the Ag-decorated Σ7(321)/[-111] STGB in fcc-Ir (number of solute atoms per unit GB area = 1.21 nm⁻²) was studied in r2SCAN (remark: this method missed its lab check), where its energy change on moving the solute from its most stable bulk Ir site to the most stable segregation site (negative if bound) equals -0.41 eV.